Simulation summary

HSE06 ΔSCF on r2SCAN geometries predicts that the Hᵢ–S_C complex in cubic diamond (C) (charge -1, atom: C with 3 C at 1.45 to 1.54 Å and 1 S at 1.71 Å, 1.7 Å from the defect) (remark: such values missed their lab check; one k-point can split like atoms by about 0.3 eV) has a core-level C 1s binding-energy shift (relative to the perfect crystal) of -2.53 eV.

PBEsol predicts that the Ag impurity on the (111) surface of Co (#225) (close-packed B step (triangular riser) of the non-reconstructed (332) vicinal face, 11.3 Å terrace width, Ag line density 1 per 7.3 Å of step, reference state: Ag dopant in a topmost-layer Co site midway across the terrace) (remark: not checked against measurements) has a site energy (in place of a step-edge Co atom) of -0.52 eV, a site energy (in place of a top-layer Co atom at the step's foot) of 0.81 eV, a site energy (attached to the step as an adatom, with the extra Co atom at the bulk's energy) of -0.49 eV and a site energy (as an adatom on the terrace, with the extra Co atom at the bulk's energy) of -0.02 eV.

r2SCAN on r2SCAN+rVV10 geometries predicts that an O atom (bonded to O, and to Ga and In of the surface) of intact adsorbed O2 on pristine In₀.₅Ga₀.₅As(110) (θ = 0.69 nm⁻²) (remark: the alloy is an ordered stand-in; a bond of the surface opens; less sure, as electrons probably drifted into a level that the hole pulls down) has a Bader charge of O (with the core hole, counting its charge) of -0.51 e and an adsorbate's gain of Bader electrons with the core hole (which overstates the charge transfer) of 0.67.

HSE06 predicts that O-vacancy defect near the interface between Al₂SiO₅ and GaN(0001) (3.3 Å into amorphous Al₂SiO₅ from interface 2 (N face, (0001̄), of GaN against Al₂SiO₅), site bonded to 1 Al + 1 Si) (remark: one site in one model; a metastable level; a nearby site is lower; a lower state of another sort isn't counted; this method missed its lab check; includes rebonding) has a vertical level above valence band of GaN (charge +1 to 0) of 3.92 eV, a relaxation energy after the vertical transition (charge +1 to 0) of 2.03 eV, a vertical level above valence band of GaN (charge 0 to +1) of -0.22 eV, a relaxation energy after the vertical transition (charge 0 to +1) of 2.10 eV and a mass-weighted displacement ΔQ between the charge states (+1/0) of 7.9 amu^½ Å.

HSE06 gives an O vacancy near the interface of SiO2 on Si(001) (model 3) (5.6 Å into the amorphous SiO2 from interface 1, at a site bonded to 2 Si) (remark: one site in one model; one charge is only metastable; includes a wider rearrangement of the stack; not converged with the cell's size; this method missed its lab check) a transition level above valence band of Si (+2/+1) of 1.21 eV, a transition level below conduction band of Si (+2/+1) of -0.08 eV, a transition level above valence band of amorphous SiO2 (+2/+1) of 4.98 eV, a transition level below conduction band of amorphous SiO2 (+2/+1) of 2.49 eV, a transition level above valence band of Si (+2/0) of -0.24 eV and a transition level below conduction band of Si (+2/0) of 1.36 eV.

PBE0-D3(BJ)/SMD//B3LYP-D4 with 12 explicit outer waters predicts that [Hg(C₃H₃O₄)(OH)(H₂O)₂] = [Hg(C₃H₂O₄)(OH)(H₂O)₂]⁻ + H⁺ in aqueous solution (ligand, in any protonation state: malonate) (remark: the same calculation in ωB97M-V/SMD missed its lab check; the method's mean absolute error on like measurements is 2.2 log units; a structure keeps a stray imaginary mode) has a pKa at 25 °C of 3.3.

r2SCAN predicts that an O vacancy near the interface of SiO₂ on Si₀.₇₅Ge₀.₂₅(001) strained to Si (0.9 Å into the Si0.75Ge0.25 from interface 1, total charge 0, reaction: Si-Si + HCl → Si-Cl + H-Si) (remark: one path at one site in one model; an end point may not be fully relaxed; more than one step, with one saddle converged; only H's modes are counted; not checked against measurements) has a zero-point correction to the forward barrier (with hydrogen) of -0.098 eV, a zero-point correction to the forward barrier (with deuterium) of -0.069 eV, a zero-point correction to the reverse barrier (with hydrogen) of -0.104 eV, a zero-point correction to the reverse barrier (with deuterium) of -0.073 eV, a zero-point correction to the reaction energy (with hydrogen) of 0.006 eV and a zero-point correction to the reaction energy (with deuterium) of 0.004 eV.

PBEsol gives polar orthorhombic (Pca21) Hf₀.₅Zr₀.₅O₂ (film orientation (101), biaxial strain 0%, one Hf₁₆Zr₁₆O₆₄ SQS, switching path: uniform, polar ↔ spacer layer swap) (remark: the same calculation in r2SCAN+rVV10 missed its lab check; another path to the same state is lower; real films switch at far lower fields) an intrinsic coercive field from the path's steepest slope (forward) of 14.8 MV/cm and an intrinsic coercive field from the path's steepest slope (backward) of 14.3 MV/cm.

transition-state theory on PBEsol gives a lone Mg adatom on stepped Hf(0001) at the B step (triangular microfacet) (remark: the same calculation in r2SCAN+rVV10 missed its lab check on barriers; the prefactor is assumed, and may be tenfold off) a rate per path of descending the step by exchange (25 °C) of 0.0011 s⁻¹, a rate per path of descending the step by exchange (100 °C) of 1.4 s⁻¹, a rate per path of descending the step by exchange (250 °C) of 5000 s⁻¹ and a rate per path of descending the step by exchange (400 °C) of 460000 s⁻¹.

RPBE on r2SCAN geometries predicts that neutral V_Si in IrSi (#62) (chemical potentials bounded by the elemental phases or spontaneous vacancy formation, competing compounds not considered) (remark: not checked against measurements) has a formation energy (Ir-rich) of 1.91 eV and a formation energy (Si-rich) of 3.24 eV.

PBEsol on HSE06 geometries gives Al on Si's site next to La on Hf's site in HfSiO4 (I41/amd) (charge -1, spin 1/2, about C1 symmetry, nucleus: Si with 4 O at 1.62 to 1.64 Å, 2.95 Å from the atom with the most spin) a net spin on the atom (in its Voronoi cell) of 0.000 electrons.

r2SCAN predicts that the recoil ejection of Cu from the surface of pristine Cu(111) after an uptake of 9.1 Cl atoms nm⁻² (kick along the outward normal to Cu, 9 Cu-Cu and 3 Cu-Cl bonds to the surface, 1.60 Å below the highest atom, 0.66 nm² cell at 0 K) (remark: this method missed its lab check on differences between elements' cohesive energies) has a frozen-atom removal energy (to take neutral Cu far away with every atom frozen) of 4.58 eV.

B3LYP-D4/C-PCM gives the first transition state in the aqueous oxidation of the Si-Ge bond of Si(OH)3-Ge(GeH3)3 (a cluster model of SiGe) by H2O2 (3 further explicit waters, etchant at 1 mol/L, multistep oxidation; at this point: Si-O forms and H transfer) a Si-Ge distance (bond to the leaving group) of 2.411 Å, a magnitude of the imaginary frequency of 536 cm-1, a Si-O distance (forming bond) of 1.993 Å and an angle between the forming bond and the bond to the leaving group of 84 degrees.

r2SCAN gives an O atom (neighbours Ga at 1.91 Å (which has 4 O), Zn at 1.96 Å (4 O), Zn at 1.98 Å (3 O), Zn at 1.98 Å (3 O); 2.64 Å from the defect) at an O vacancy holding one H (charge +1; as H on metal; the missing O was bonded to 5 Zn; nearest metals Zn at 2.1 Å, Zn at 2.1 Å, Zn at 2.4 Å, Zn at 2.4 Å and Zn at 2.8 Å) in amorphous Ga-Zn oxide (Ga:Zn = 1:5) (remark: not checked against measurements; a learned potential made the glass; without the cell's charged background, about 0.2 eV higher per unit of positive charge; with the core hole its sign may differ) an initial-state O 1s binding-energy shift (relative to its element's mean in the defect-free film) of 0.69 eV and an initial-state O 1s binding-energy shift (relative to the same atom without the defect) of 0.52 eV.

binary-encounter-Bethe (BEB) theory on G0W0 levels//ωB97X-D3(BJ) gives gaseous VO(NH2)3 (name: triamidooxovanadium) (remark: not checked against measurements) a total electron-impact ionization cross section at 70 eV of 14.1 Å², a total electron-impact ionization cross section at 100 eV of 14.0 Å², a total electron-impact ionization cross section at 200 eV of 11.6 Å², a total electron-impact ionization cross section at 500 eV of 7.07 Å² and a total electron-impact ionization cross section at 1000 eV of 4.35 Å².

DD-PBE0 on HSE06 geometries gives the N_O–F_O complex in sinoite (Si₂N₂O) (charge +1, spin 1/2, about Cs symmetry, nucleus: N with 2 Si at 1.70 Å, part of the defect and with the most spin) an isotropic ¹⁴N hyperfine coupling a of 27.4 MHz, an axial ¹⁴N hyperfine coupling b (A∥ = a + 2b) of 38.8 MHz, a quadrupole coupling eQVzz/h of ¹⁴N of 5.57 MHz and a net spin on the atom (in its Voronoi cell) of 0.848 electrons.

PBE0-D3(BJ)/SMD//B3LYP-D4 gives the aqueous cleavage of the Si-O bond of SiF3-OSiH3 (a cluster model of SiO2) by OH⁻ (4 further explicit waters, etchant at 1 mol/L, associative path) (remark: this method missed its lab check; in ωB97M-V/SMD it lies below a neighboring minimum, so is no barrier from that side) a Gibbs energy of the third transition state relative to the separated reactants (2 H transfers, 25 °C) of -13.0 kJ/mol and a Gibbs energy of the fourth transition state relative to the separated reactants (H transfer, 25 °C) of -15.9 kJ/mol.

r2SCAN molecular dynamics predicts that one impact of a neutral 25 eV Ne atom on Br-terminated Si(100)-(2×1) (one Br per dimer atom) (incident along the surface normal, on a trajectory passing 0.93 Å from the Br atom 2.1 Å above the top and 0.70 Å from the Si atom at the top, substrate at 0 K) (remark: one trajectory, not a mean) has a greatest depth of the Ne (below the host's highest atom, negative above it) of -0.78 Å, a closest approach of the projectile to any Br atom of 1.46 Å, a closest approach of the projectile to any Si atom of 1.87 Å, a greatest recoil energy of any of the slab's Si atoms of 0.51 eV and a greatest recoil energy of any of the slab's Br atoms of 7.82 eV.

ωB97X-D3(BJ) gives gaseous Ti(SiH2CH3)(CH3)Cp2 a dipole moment of 2.97 D.

r2SCAN+rVV10 predicts that a surface Hf atom (bonded to 4 O and 2 H, and to Si of the adsorbate; 0.8 Å below the adsorbate-free surface's top heavy atom) beside intact adsorbed Si2H6 on clean monoclinic HfO₂(001) slab (θ = 0.95 nm⁻²) (remark: the surface is metastable, as it has a lower form; at best metastable, as a reacted form is lower; a bond of the surface opens) has a shortest bond length Hf-O of 1.90 Å, a longest bond length Hf-O of 2.19 Å, a shortest bond length Hf-H of 2.04 Å, a longest bond length Hf-H of 2.08 Å and a bond length Hf-Si (to the adsorbate) of 2.94 Å.

r2SCAN-D4//ωB97X-D3(BJ) gives the gas-phase protolysis MoHCp(CO)3 + HI → MoHI(CO)3 + CpH (remark: the same calculation in ωB97M-V missed its lab check on activation energies) an activation enthalpy at 298 K (from separated reactants, singlet path) of 123.9 kJ/mol.

r2SCAN on HSE06 geometries predicts that B_N in c-BN (charge +3, spin 1/2, about C1 symmetry, nucleus: B with 4 N at 1.54 to 1.55 Å, 3.53 Å from the atom with the most spin) (remark: this charge is never the stable one; in a test radical the isotropic part was over 25% off the all-electron value) has an isotropic ¹¹B hyperfine coupling a of 19.0 MHz and an axial ¹¹B hyperfine coupling b (A∥ = a + 2b) of 4.23 MHz.

r2SCAN gives Al_Sc in cubic Sc₂O₃ (Sc site type: 6 × O at mean 2.12 Å, spin polarization 0 μB at q = 0 and 1 μB at q = -1) (remark: one charge would lose its carrier to a band; from an extrapolated curve; such barriers missed their lab check, and real ones can be far lower) a classical capture barrier from the configuration-coordinate curves (electron capture at charge 0) of 0.39 eV and a Marcus capture barrier (electron capture at charge 0) of 0.40 eV.

r2SCAN+rVV10 predicts that initially bare tetragonal SrTiO3(001), SrO-ended, after adsorbing 7.4 HCl per nm² (1.21 nm² cell) (remark: a rebuilt layer, which a real surface needn't reach) has a mean Bader charge (added H bonded to 1 O) of 0.59 e and a mean H-O bond length (added H bonded to 1 O) of 0.971 Å.